Calculated properties

* ZrTi4Se10 [P-3m1], neutral Se vacancy (site 2 of 5), 45-atom cell: DFT (LDA) density of states within about 0.4 eV of the Fermi level 0.457 states/eV per atom